Computed values

Q: What does optB88-vdW//r2SCAN+rVV10 give for the reaction HfCl4 → HfCl3* + Cl* at a full inhibitor layer of methanesulfonic acid (bound by MeSO3H → CH3SO3* + ½ H2; 5.7 per nm²), less one molecule per cell, on bare (0001) face of ruthenium (supercell area of 1.57 nm²) (remark: not checked against measurements; a lower path may exist; from a constrained structure, not a true saddle; includes a rearrangement of the surface; the inhibitors move aside, over an unknown barrier; the top may be a constrained point on the way into the layer)?
A: The TS energy relative to separated reactants is -0.36 eV and the increase in TS energy caused by the inhibitor, relative to the uninhibited surface, each at its best site is 1.89 eV.